monoclinic ZnNb₂Se₄ in #12 by DFT (r2SCAN) -> single-crystal elastic constant C11 122 GPa, single-crystal elastic constant C12 46.0 GPa, single-crystal elastic constant C13 51.6 GPa, single-crystal elastic constant C22 148 GPa, single-crystal elastic constant C23 61.2 GPa, single-crystal elastic constant C33 144 GPa
tetragonal Ca₅Pd₂Ge in #140 by DFT (r2SCAN) -> bulk modulus K 41 GPa
tetragonal LuMnF₆ in #139 by r2SCAN+U -> shortest Mn–F bond length 1.87 Å, shortest Lu–F bond length 2.09 Å
C14 Laves phase TiFe₂ in #194 by hybrid DFT (HSE06) -> calculated E_gap 0.00 eV
hexagonal Zr₅Sn₃Sb in #193 by DFT (r2SCAN) -> bare conduction-electron plasma energy E_p 2.74 eV, minimum unscreened plasma energy over polarizations 2.06 eV, position of the lowest plasmon resonance 16.30 eV, solar energy absorption of an opaque layer 48 %, visible transmittance T_vis at a film thickness of 10 nm 30 %, width of the hyperbolic region 0.00 eV
triclinic Li₄Fe₃Nb₂V₃O₁₆ in #1 by r2SCAN+U -> mean Bader basin volume V_Bader of Li 3.0 Å³, mean Bader basin volume V_Bader of Fe 7.7 Å³, mean Bader basin volume V_Bader of Nb 9.2 Å³, mean Bader basin volume V_Bader of V 7.8 Å³, mean Bader basin volume V_Bader of O 13.4 Å³
orthorhombic RbTiCl₅ in #44 by r2SCAN+rVV10 -> hole effective mass along a 2.0 m₀, b-axis hole mass m_h,b 4.1 m₀, hole mass parallel to the c-axis 11 m₀
RbSrPdF6 in Imma by hybrid DFT (HSE06) -> calculated E_gap 3.32 eV